Computed values

With r2SCAN, we obtain for N bound to a monovacancy in Ru [P6_3/mmc] (N coordinated by 3 Ru) a shortest N-Ru distance of 1.94 Å and a distance of N from the nearest ideal Ru site (a vacated one) of 1.04 Å.